{"compound": "N substituting for Ge near the interface between GeO₂ and Ge(001)", "system": "at a depth of 4.0 Å in the Ge from interface 1", "method": "HSE06", "remark": "one site in one model; shallow levels aren't counted", "stable charge state at the Ge VBM [e]": 0.00, "equilibrium defect charge for the Fermi level at EC of Ge [e]": -1}